Compound	Space group	System	Functional	Remark	Surface formation energy [J m⁻²]	lab value
hexagonal LaPdIn (101̄0) surface	P6̄2m, #189	slab thickness = 13.1 Å	DFT-r2SCAN	-	1.12	-
Sc6MnGa5	Immm	(001) surface, 6.9 Å film	DFT-HSE06	doubtful: it includes the strain energy of another functional's geometry	1.34	-
tetragonal SrLa₄Se₅ (1 1 0) surface	I4/mmm, #139	slab thickness = 6.0 Å	DFT-HSE06	doubtful: it includes the strain energy of another functional's geometry	0.45	-
monoclinic Sc₅GeS₅ (1 0 0) surface	C2/m, #12	slab thickness = 11.0 Å	DFT-HSE06	doubtful: it includes the strain energy of another functional's geometry	1.56	-
BaCa	P4/nmm	(101) surface, 8.3 Å film	DFT-r2SCAN	-	0.44	-
hexagonal Mg₃Y₃CuGe₂ (101̄0) surface	P6̄2m, #189	slab thickness = 12.4 Å	DFT-HSE06	doubtful: it includes the strain energy of another functional's geometry	1.30	-
tetragonal InP (indium phosphide)	P4₂/mnm, #136	(1 0 0) slab, slab thickness = 10.8 Å	DFT-r2SCAN	-	0.47	InP (F-43m): surface energy = 0.86 J/m² (single crystal, (110) face, indentation bend fracture)
tetragonal MgHfZrZn (1 1 0) surface	P4mm, #99	slab thickness = 10.9 Å	r²SCAN+SOC	-	1.55	-
tetragonal YNi₂Zn₄ (0 0 1) surface	P4₂/mnm, #136	slab thickness = 8.0 Å	DFT-r2SCAN	-	1.49	-
tetragonal TaRh (1 0 1) surface	P4/mmm, #123	slab thickness = 4.6 Å	HISS+SOC	doubtful: it includes the strain energy of another functional's geometry	2.48	-
YZrB4	P6/mmm	(11-20) surface, 8.0 Å film	DFT-HSE06	doubtful: it includes the strain energy of another functional's geometry	3.05	-
CePdAl3	I4mm	(100) surface, 4.3 Å film	PET-OMat-S (machine-learned potential)	-	1.06	-
orthorhombic Rb₂GeClBr₃ (1 0 0) surface	Immm, #71	slab thickness = 7.8 Å	DFT-r2SCAN	-	0.19	-
tetragonal Cs₂PtH₄ (1 0 0) surface	P4₂/mnm, #136	slab thickness = 6.1 Å	vdW-DF3-opt1	doubtful: it includes the strain energy of another functional's geometry	0.23	-
trigonal CaBe₂P₂ (101̄1) surface	P3̄m1, #164	slab thickness = 8.7 Å	MACE-MPA-0 (machine-learned potential)	-	0.58	-
Sc4PdIn3	P4/mmm	(110) surface, 7.0 Å film	SevenNet-l3i5 (machine-learned potential)	-	0.80	-
monoclinic Cs₂Cd₂SnTe₄ (0 1 0) surface	C2/m, #12	slab thickness = 7.0 Å	MS-PBEl	doubtful: it includes the strain energy of another functional's geometry	0.25	-
tetragonal cesium pertechnetate (0 0 1) surface	-	slab thickness = 3.5 Å	DFT-PBEsol	-	0.11	-
tetragonal Pd₈Sn (1 1 0) surface	I4/mmm, #139	slab thickness = 17.6 Å	SevenNet-l3i5 (machine-learned potential)	-	1.37	-
rhombohedral CdIn₄P₄Se (112̄0) surface	R3m, #160	slab thickness = 8.4 Å	DFT-PBEsol	-	0.60	-
PtGeS	Pca21	(100) surface, 11.7 Å film	DFT-HSE06	doubtful: it includes the strain energy of another functional's geometry	1.27	-
CsCaI3	R-3c	(10-10) surface, 10.0 Å film	DFT-r2SCAN	-	0.19	-
BaAl2S4	I422	(100) surface, 11.5 Å film	DFT-HSE06	-	0.22	-
orthorhombic RuIrCo₄ (0 1 0) surface	Amm2, #38	slab thickness = 5.2 Å	SevenNet-0 (machine-learned potential)	-	2.70	-
tetragonal Li₃NbO₄ (lithium orthoniobate)	I4/mmm, #139	(1 0 0) slab, slab thickness = 8.2 Å	DFT-HSE06	-	0.35	-
tetragonal Ti₅Pd₃ (1 1 0) surface	P4/mmm, #123	slab thickness = 8.2 Å	DFT-HSE06	doubtful: it includes the strain energy of another functional's geometry	2.01	-
tetragonal Mg₃BN₃ (magnesium boron nitride)	P4/mmm, #123	(1 1 0) slab, slab thickness = 6.5 Å	DFT-r2SCAN	-	0.83	-
MgTiIrAl	F-43m	(110) surface, 4.4 Å film	r²SCAN+SOC	-	1.68	-
tetragonal InAl₂P₂As (1 0 0) surface	I4̄m2, #119	slab thickness = 6.0 Å	HISS	doubtful: it includes the strain energy of another functional's geometry	0.97	-
orthorhombic CaAgSb (0 1 0) surface	Pnma, #62	slab thickness = 9.1 Å	HSE12	doubtful: it includes the strain energy of another functional's geometry	0.76	-
trigonal HfWN (112̄0) surface	P3m1, #156	slab thickness = 4.7 Å	DFT-HSE06	doubtful: it includes the strain energy of another functional's geometry	2.36	-
trigonal Pd₂NiSb₆ (101̄0) surface	P3̄1m, #162	slab thickness = 17.2 Å	MACE-MPA-0 (machine-learned potential)	-	0.57	-